Simulation summary

We ran DFT-r2SCAN on LiPd2In in I4/mmm and found that its interband ε2 at 3 eV is 7.7 and its interband ε2 at 5 eV is 4.6.

When orthorhombic FrB3H8 in #63 is calculated with r²SCAN+rVV10, the ΔE(VB1–VB2) is 0.00 eV.

When orthorhombic Sr3Al2As4 in #58 is calculated with DFT-r2SCAN, the r²SCAN energy gap without spin-orbit interaction is 1.02 eV.

When trigonal YMgAu2Ga2 in #164 is calculated with DFT-r2SCAN, the zz component of the Y electric-field-gradient tensor in its principal axis system is -1.76 ×10²¹ V/m², the electric field gradient asymmetry η at the yttrium nucleus is 0.00, the zz component of the Mg electric-field-gradient tensor in its principal axis system is 0.04 ×10²¹ V/m², the zz component of the Ga electric-field-gradient tensor in its principal axis system is 10.4 ×10²¹ V/m², the electric field gradient asymmetry η at the gallium nucleus is 0.00 and the magnitude of the Ga quadrupole coupling constant is 43.0 MHz.

When orthorhombic CsSnF3 in #62 is calculated with DFT-r2SCAN, the B/G is 1.95, the longitudinal wave velocity is 2.51 km/s, the shear-wave speed cs is 1.38 km/s, the average sound velocity is 1.54 km/s, the Debye temperature (ΘD) is 163 K and the lower limit of lattice thermal conductivity is 0.37 W/m·K.

We ran DFT-r2SCAN on tetragonal Mg8PtIn5 in #119 and found that its calculated electronic band gap Eg with SOC included is 0.00 eV.

When tetragonal Mg4P2O in #139 is calculated with r²SCAN + SOC, the VB spin splitting is 0.00 meV, the k-linear spin-splitting coefficient of the valence band is 0.00 eV Å, the conduction-band spin splitting is 0.00 meV and the SOC-induced spin-splitting parameter α (conduction band) is 0.00 eV Å.

We ran DFT-r2SCAN on trigonal Ca3Au4Zn2Sn2 in #164 and found that its tin 5p occupation number per atom is 3.0 and its EF-referenced center of mass of the occupied Sn 5p partial DOS is -2.98 eV.

When triclinic C14H12F12I2N2 in #2 is calculated with r²SCAN+rVV10, the electron effective mass m* is 15.00 m₀.

When CsNd2CuS4 in Cmcm is calculated with r²SCAN+rVV10 shifted to the HSE06 gap (remark: 4f levels left out), the calculated onset energy in excess of the band gap Eg is 1.29 eV, the energy at which direct absorption first reaches 10 per micrometre is 3.37 eV, the 589 nm absorption coefficient due to k-conserving transitions is 0.59 per μm and the ideal solar conversion efficiency of a 0.5 micron thick PV cell without phonon-assisted absorption is 11.0 %.

We ran DFT-r2SCAN on trigonal CaAg8Bi3 in #156 and found that its CIE L* is 83, its a* coordinate in CIELAB color space is -1, its yellowness (b*) is 2 and its metric chroma C*ab is 2.

When hexagonal Mg15Al in #187 is calculated with DFT-r2SCAN, the zz component of the Al electric-field-gradient tensor in its principal axis system is 0.04 ×10²¹ V/m².

When tetragonal AuInSe2 in #121 is calculated with r²SCAN+rVV10, the electron effective mass m* is 0.42 m₀.

When tetragonal Zn2Ga6Sn in #123 is calculated with DFT-r2SCAN, the real part of the relative permittivity at 633 nm is -52 and the absorptive part ε2 of the complex permittivity for 633 nm light is 25.

When cubic La8InAl7O24 in #221 is calculated with DFT-r2SCAN, the DOS effective mass md* of the conduction band is 0.96 m₀, the electron effective density of states (Nc) at room temperature is 2.3e+19 per cm³, the energy of the next conduction band above the lowest one is 0.00 eV, the effective mass (holes) is 1.7 m₀, the mdh* is 6.2 m₀ and the effective DOS Nv (T = 300 K) is 3.9e+20 per cm³.

We ran DFT-r2SCAN on orthorhombic YCoS3 in #62 and found that its incompressibility is 101 GPa.

When monoclinic La4N2Te2S in #12 is calculated with r²SCAN+rVV10, the zz component of the S electric-field-gradient tensor in its principal axis system is -2.03 ×10²¹ V/m², the electric field gradient asymmetry η at the sulfur nucleus is 0.61, the magnitude of the S quadrupole coupling constant is 3.40 MHz and the highest zero-field quadrupole resonance frequency of the S nuclei is 1.80 MHz.

We ran r²SCAN+rVV10 on orthorhombic La2AuTe in #63 and found that its modulus of rigidity (G) is 22.7 GPa, its E is 61.1 GPa, its Poisson's ratio is 0.34, its D_calc is 8.15 g/cm^3, its bulk modulus −V(∂P/∂V) is 64.6 GPa and its universal elastic anisotropy index is 2.1.

When TiTaS3 in P21/m is calculated with DFT-r2SCAN, the magnitude of the Ta quadrupole coupling constant is 852 MHz and the highest zero-field quadrupole resonance frequency of the Ta nuclei is 165 MHz.

We ran DFT-r2SCAN on tetragonal Cs3CuF7 in #127 and found that its zz component of the Cu electric-field-gradient tensor in its principal axis system is 11.1 ×10²¹ V/m², its electric field gradient asymmetry η at the copper nucleus is 0.01, its magnitude of the Cu quadrupole coupling constant is 59.1 MHz and its highest zero-field quadrupole resonance frequency of the Cu nuclei is 29.5 MHz.

When hexagonal Y3Mg3RhCuAu in #174 is calculated with DFT-r2SCAN, the Fermi-level density of states is 0.83 per eV per atom.

When monoclinic LaMnN3 in #12 is calculated with DFT-r2SCAN, the volume is 14.2 Å³ per atom.

When C15H15CuNO5 in P21 is calculated with r²SCAN+rVV10, the DOS effective mass md* of the conduction band is 12 m₀, the electron effective density of states (Nc) at room temperature is 1.1e+21 per cm³, the ΔE to next CB (same spin) is 0.00 eV, the ΔE from CBM to opposite-spin CBM is 0.77 eV, the effective mass (holes) is 21 m₀ and the mdh* is 10 m₀.

We ran r²SCAN+U on orthorhombic FrZnNiF6 in #74 and found that its unsigned on-site spin magnetic moment (Ni, w/ SOC) is 0.96 Bohr magnetons.

We ran r²SCAN shifted to the HSE06 gap on La2MgSnO6 in R-3 and found that its static refractive index n(0) is 2.00, its optical permittivity ε_opt is 4.00, its refractive index at 589 nm is 2.04, its long-wavelength birefringence is 0.067, its Δn at 589 nm is 0.070 and its Abbe number is 42.

When tetragonal Ca2Pd6B in #123 is calculated with DFT-r2SCAN, the Fermi-level DOS projected onto Ca 3d orbitals (per eV per Ca atom) is 0.15, the Fermi-level DOS projected onto Pd 4d orbitals (per eV per Pd atom) is 0.088 and the Fermi-level DOS projected onto B 2p orbitals (per eV per B atom) is 0.28.

When orthorhombic Sc3Ag2Sn in #65 is calculated with DFT-r2SCAN, the scandium 3d occupation number per atom is 1.9, the EF-referenced center of mass of the occupied Sc 3d partial DOS is -1.81 eV, the silver 4d occupation number per atom is 9.7, the EF-referenced center of mass of the occupied Ag 4d partial DOS is -5.28 eV, the tin 5s occupation number per atom is 1.5 and the EF-referenced center of mass of the occupied Sn 5s partial DOS is -7.95 eV.

We ran r²SCAN+rVV10 on SrBi2Se4 in R-3m and found that its B/G is 1.67, its longitudinal wave velocity is 3.13 km/s, its shear-wave speed cs is 1.81 km/s, its average sound velocity is 2.01 km/s, its Debye temperature (ΘD) is 194 K and its lower limit of lattice thermal conductivity is 0.39 W/m·K.

When tetragonal Nb5Pd4P4 in #87 is calculated with DFT-r2SCAN, the average Bader charge of Nb is 1.10 e, the average Bader charge of Pd is -0.36 e and the average Bader charge of P is -1.02 e.

When rhombohedral PdHf3S6 in #148 is calculated with DFT-HSE06, the calculated E_gap is 0.10 eV.

When triclinic C32H24N2O14Rh2 in #2 is calculated with r²SCAN+rVV10, the average QTAIM atomic volume of N is 12.1 Å^3, the average QTAIM atomic volume of H is 6.6 Å^3, the average QTAIM atomic volume of Rh is 12.9 Å^3, the average QTAIM atomic volume of C is 10.6 Å^3 and the average QTAIM atomic volume of O is 15.7 Å^3.

We ran r²SCAN+U on tetragonal Mg30NiTiO32 in #123 and found that its electron effective mass along c is 5.2 m₀.